First-principles data

formula & space group & case & method & result & expt. \\
\hline
Cd₂RaAs₂ & P3̄m1 & silicon substituting for arsenic, 8.33% Si & r²SCAN & a-axis length 4.572 angstrom; c 7.958 angstrom; mean distance between the dopant and its 4 nearest neighbours 2.687 angstrom; lattice volume change on a per-atom basis -0.106 % & - \\
SrAl4O7 & C2/c & Nb substituting for Sr, 1 in 4 & HSE & a-axis length 12.90 angstrom; lattice constant b 9.009 angstrom; c 5.517 angstrom; mean distance between the dopant and its 7 nearest neighbours 2.635 angstrom; lattice volume change on a per-atom basis -1.843 % & - \\
beta-KP₂SbSe₆ & - & barium substituting for potassium, 1 in 4 & r²SCAN & a-axis length 7.034 angstrom; lattice constant b 8.079 angstrom; c 10.19 angstrom; mean distance between the dopant and its 13 nearest neighbours 3.668 angstrom; lattice volume change on a per-atom basis -0.019 % & - \\
Ga₆InSb₇ & Cm & - & r²SCAN & a-axis length 7.583 angstrom; lattice constant b 4.380 angstrom; c 25.19 angstrom & - \\
WSSe & Pnnm & - & HSE06+D3 & a-axis length 5.535 angstrom; lattice constant b 12.93 angstrom; c 3.204 angstrom; D_calc 8.541 g/cm3; nearest-neighbor distance averaged over all atoms 2.428 angstrom; mean bond length at the W site for 6-fold coordination 2.452 angstrom & - \\
Sc5Si3 & P63/mcm & - & r²SCAN & a-axis length 7.887 angstrom; c 5.834 angstrom & a = 7.861, c = 5.812 Å (Mn5Si3 type) \\
SnZnBa & Cmc2₁ & - & GGA-PBEsol & a-axis length 4.644 angstrom; lattice constant b 8.057 angstrom; c 9.753 angstrom; D_calc 5.850 g/cm3; nearest-neighbor distance averaged over all atoms 2.994 angstrom; mean bond length at the Ba site for 14-fold coordination 3.771 angstrom & - \\
Nb₂TaC₃ & C2/m & phosphorus substituting for carbon (site 1 of 2), 1 in 18 & r²SCAN & a-axis length 5.523 angstrom; lattice constant b 9.578 angstrom; c 5.530 angstrom; mean distance between the dopant and its 6 nearest neighbours 2.425 angstrom; lattice volume change on a per-atom basis 2.642 % & - \\
In₂Zn & Fm3̄m & thallium substituting for indium, 1 in 16 & r²SCAN & a-axis length 6.558 angstrom; mean distance between the dopant and its 4 nearest neighbours 2.877 angstrom; lattice volume change on a per-atom basis 0.734 % & - \\
IrIn2 & I4/mcm & - & r²SCAN & a-axis length 6.441 angstrom; c 5.806 angstrom; D_calc 11.63 g/cm3; nearest-neighbor distance averaged over all atoms 2.782 angstrom; shortest interatomic distance 2.782 angstrom & - \\
Cu₄PtSr & P6̄m2 & gold substituting for copper (6-fold site), 1 in 24 & r²SCAN & a-axis length 5.265 angstrom; c 4.109 angstrom; mean distance between the dopant and its 6 nearest neighbours 2.588 angstrom; lattice volume change on a per-atom basis 1.271 % & - \\
HfCuTlS₃ & Cmcm & zirconium substituting for hafnium, 1 in 6 & r²SCAN & a-axis length 3.709 angstrom; lattice constant b 14.24 angstrom; c 9.768 angstrom; mean distance between the dopant and its 6 nearest neighbours 2.597 angstrom; lattice volume change on a per-atom basis 0.196 % & - \\
calcium fluoride (CaF₂) & Fm3̄m & potassium substituting for calcium, 6.25% K & r²SCAN & a-axis length 5.475 angstrom; mean distance between the dopant and its 8 nearest neighbours 2.562 angstrom; lattice volume change on a per-atom basis 1.965 % & - \\
TiAg3Zn12 & P4/mmm & - & r²SCAN & a-axis length 3.998 angstrom; c 14.80 angstrom & - \\
NbW2MoS8 & Imm2 & - & r²SCAN+D3(BJ) & a-axis length 3.213 angstrom; lattice constant b 24.43 angstrom; c 5.566 angstrom & - \\
Pt₄Ti₄Ge₃Si & R3m & - & r²SCAN & a-axis length 4.190 angstrom; c 41.09 angstrom & - \\